First-principles data

crystal & symmetry & case & functional & remark & result \\
\hline
rock salt AlN with In on 8.33% of the cation sites and Lu on 8.33% of the cation sites & - & stress-free, one quasi-random Al40In4Lu4N48 cell & r2SCAN+rVV10 & - & CN_eff(N) 5.7; average bond distance of N to its bonded neighbors 2.069 angstrom \\
CHC(O)CO* → CHCO* + CO* on Ir(100) & - & - & r2SCAN+rVV10//rev-vdW-DF2 & not checked against measurements & ΔE_rxn (species adsorbed separately) -1.48 eV \\
α-quartz SiO2(0001) with 9.7 geminal OH groups per nm² & - & etch step (*O)2Si(OH)2 + HF(g) + MeOH(g) → (*O)2SiF(OH) + CH3OH(g) + H2O(g) (HF replacing OH, with MeOH as the proton's relay), 1.44 nm^2 surface supercell & transition-state theory on HSE06-D3(BJ)//r2SCAN+rVV10 & r2SCAN+rVV10 missed its lab check on barriers; the products lie above the transition state & log10 of the rate constant (s⁻¹) from the adsorbed state at 25 °C -1.8; log10 of the rate constant (s⁻¹) from the adsorbed state at 250 °C 4.3; log10 of the rate constant (s⁻¹) from the adsorbed state at 600 °C 7.5 \\
GaAlSb2 & P-4m2 & Ag atom occupying a Ga lattice site (Ag_Ga), ordered alloy & r2SCAN+rVV10 with HSE06 band edges & spin-orbit coupling matters here, and is left out; less sure for a partly filled d or f shell & charge-state transition level (2−/−) referenced to the VBM 0.44 eV; charge-state transition level (2−/−) under the CBM 0.65 eV \\